[GW (G0W0 from r²SCAN)] lanthanum gold selenide LaAuSe2 in #12, with the lattice vectors of LaAuS2: computed smallest direct gap = 2.108 eV
[GGA-PBEsol] Ca2Ag3 in Immm: formation energy = -0.29 eV/atom
[RPA@r²SCAN] intermetallic TaV2Ga in #123: formation energy = -0.20 eV/atom
[HSE06 hybrid DFT] BaCuInSn in R3m (remark: doubtful: it includes the strain energy of another functional's geometry): formation energy = -0.37 eV/atom